According to r²SCAN, a (11-20)-oriented surface of rhombohedral LaNiO3 (8.1 Å thick film) has a net spin moment of 0.20 μB per atom. According to PBEsol, tetragonal BaCo2LaO5 (space group P4/mmm) has a net spin moment of 0.40 μB per atom. According to BEEF-vdW, a thin (110)-oriented layer of Co2Ir3W (~8 Å thick, indexed on the ordered crystal's axes) has a net spin moment of 0.53 μB per atom. At the LDA level, a (001)-oriented surface of beta-BiFeO3 (5.4 Å thick film) (remark: not the ground state) shows a net spin moment of 0.79 μB per atom. At the PBEsol level, a (001)-oriented surface of Hägg carbide (C2Fe5) (12.2 Å thick film) shows a net spin moment of 1.21 μB per atom. According to HSE06, a (10-10)-oriented surface of hexagonal Fe3SiZr2 (space group P63/mmc) (12.8 Å thick film) has a net spin moment of 0.99 μB per atom. At the LDA level, trigonal BiCl6CoRb (space group P312) shows a net spin moment of 0.33 μB per atom. According to HSEsol, orthorhombic CrCuF4Mn2O4 (space group Immm) has a net spin moment of 0.92 μB per atom. According to MGGAC, cubic FeNbO6Pb2 (space group Fm-3m) has a net spin moment of 0.50 μB per atom. According to r²SCAN, monoclinic Mn2S6Ti (space group C2/m) has a net spin moment of 0.67 μB per atom. According to r²SCAN, orthorhombic GaGe3Mn8 (space group Amm2) has a net spin moment of 2.37 μB per atom. According to PBEsol, a (100)-oriented surface of tetragonal FeSiY (space group P4/nmm) (12.0 Å thick film) has a net spin moment of 0.23 μB per atom. At the PBEsol level, a (101)-oriented surface of tetragonal Al3Fe2Mn (space group P4/mmm) (10.8 Å thick film) (remark: doubtful) shows a net spin moment of 0.63 μB per atom. At the HSEsol level, a (001)-oriented surface of tetragonal CaCoF4 (space group I41/a) (5.5 Å thick film) shows a net spin moment of 0.50 μB per atom. At the r²SCAN level, a (100)-oriented surface of tetragonal CrCuO3SSr2 (space group P4/nmm) (7.7 Å thick film) shows a net spin moment of 0.38 μB per atom. At the PBEsol level, the (110) surface of MnNiSn (space group F-43m) (4.1 Å film) shows a net spin moment of 1.32 μB per atom. According to HSE06, monoclinic BaMoO8V2 (space group C2/m) has a net spin moment of 0.17 μB per atom. At the PBEsol level, a (10-10)-oriented surface of hexagonal Co5Ir (space group P-62m) (7.5 Å thick film) shows a net spin moment of 1.58 μB per atom. According to r²SCAN, tetragonal Al3Fe2Pt (space group P4/mmm) has a net spin moment of 0.04 μB per atom. According to PBEsol, a (10-10)-oriented surface of hexagonal Ge2LaMn3 (space group P63/mmc) (7.0 Å thick film) (remark: doubtful) has a net spin moment of 0.18 μB per atom. According to HISS, the (10-11) surface of Mn3Ge (space group P63/mmc) (15.0 Å film) has a net spin moment of 2.74 μB per atom. According to r²SCAN, a (110)-oriented surface of tetragonal AlCr5 (space group P4/mmm) (4.1 Å thick film) (remark: doubtful) has a net spin moment of 0.75 μB per atom. At the r²SCAN level, a (11-20)-oriented surface of trigonal CdCrIO6 (space group P312) (5.1 Å thick film) (remark: not the ground state) shows a net spin moment of 0.11 μB per atom. At the PBEsol level, tetragonal As2CuDy (space group P4/nmm) (remark: doubtful: the run may have ended in a false, metastable or unconverged electronic or spin state) shows a net spin moment of 1.21 μB per atom.